Computed values

| Crystal | System | Method | Remark | Adsorption energy (negative if bound) [eV] |
|---|---|---|---|---|
| O-precovered Rh(111) (7.6 O per nm²) with adsorbed RhH(PF3)4 | cell cross-section 1.57 nm^2 | r²SCAN+rVV10//rev-vdW-DF2 | the same calculation in rev-vdW-DF2 missed its lab check on clean surfaces; an adsorbed state may be short-lived; it may split as it lands; the layer has a lower arrangement that the search missed; the search may have missed a lower arrangement of the layer; the slab's lower magnetic state isn't used | -0.87 |